Calculated properties

According to HSEsol, B₂Al₂Sb₃As in R3m, No. 160 has a computed VBM–CBM gap of 0.00 eV.

According to DFT-HSE06, cesium lead triiodide in Pm3̄m, No. 221 (on the lattice of CsPbBr3) has a computed VBM–CBM gap of 1.13 eV.

According to PBE+D3(BJ), SnGe2SiO8 in P2/m (+0.5% biaxial strain in the (001) plane) has a computed VBM–CBM gap of 1.51 eV.

According to DFT-PBE, HfPtS₄ in P2/m, No. 10 has a computed VBM–CBM gap of 0.70 eV.